DFT results

Formula	Symmetry	System	Method	Mean transverse strain ε_trans [%]
LuFeCrO4	R3m, No. 160	uniaxial [0001] strain of +1.2%	DFT-PBE	-0.341
Ge5Si9	R3m, No. 160	uniaxial [0001] strain of -1.5%	DFT-PBE	0.242
Sc3In2Ga3	P-6m2, No. 187	uniaxial [0001] strain of -1%	DFT (LDA)	0.313
Sb2Se2Te	R-3m, No. 166	uniaxial [1-100] strain of -1.5%	PBE+D3(BJ)	0.498
SnGeSi	P3m1, No. 156	uniaxial [0001] strain of +2.4%	DFT-r2SCAN	-0.402
Sc5Al2N7	R-3m, No. 166	uniaxial [0001] strain of -1%	DFT-PBE	0.170
rutile IrO2	-	uniaxial [110] strain of -3%	DFT-r2SCAN	0.520
TaNbCN	P-6, No. 174	uniaxial [0001] strain of -2%	DFT-PBE	0.473
TaNbMo3	R3m, No. 160	uniaxial [1-100] strain of +1.2%	DFT-PBE	-0.413
CsK2ScV2O8	P-3m1, No. 164	uniaxial [11-20] strain of -1%	DFT-PBE	0.276
KLi6BiO6	R-3m, No. 166	uniaxial [1-100] strain of +0.5%	DFT-PBE	-0.144
InAlO3	R3c	+1% uniaxial strain along [1-100]	DFT-PBEsol	-0.298
MoN	P63/mmc	+1.6% uniaxial strain along [0001]	DFT-PBEsol	-0.381
MgSnCSe	R3m	-0.8% uniaxial strain along [11-20]	DFT-PBEsol	0.245
AlSn	P-6m2, No. 187	uniaxial [0001] strain of -3%	DFT-PBE	0.903
NiO	R-3m, No. 166	uniaxial [0001] strain of -1.2%	DFT-PBEsol	0.458
Cd5S3Se2	R3m	-0.75% uniaxial strain along [0001]	DFT-PBEsol	0.240
SrCd2As2	P-3m1, No. 164	uniaxial [1-100] strain of +3%	DFT-PBEsol	-0.732
GeSi2N4	R3m, No. 160	uniaxial [1-100] strain of -2.4%	DFT-PBE	0.448
ScIn3O6	P-3m1	+1.6% uniaxial strain along [11-20]	DFT-PBE	-0.627
alpha-cristobalite SiO2	P41212	+2% uniaxial strain along [110]	DFT-PBE	0.128
Ga3AlO6	R3, No. 146	uniaxial [1-100] strain of +1.2%	DFT-PBEsol	-0.351
TaWSe4	P-3m1, No. 164	uniaxial [1-100] strain of -1.6%	PBE+D3(BJ)	0.283
Fe3TlTe3	P63/m, No. 176	uniaxial [0001] strain of +1.6%	DFT-PBE	-0.412